Computed values

compound & space group & case & functional & remark & defect formation energy with EF halfway between the VBM and CBM [eV] \\
\hline
orthorhombic BaY₂O₄ & Pnma, #62 & oxygen vacancy defect, 4c site (0.07, 0.25, 0.57), most favorable growth conditions for this defect & r2SCAN with HSE06 band edges & further charges may be stable & -1.21 \\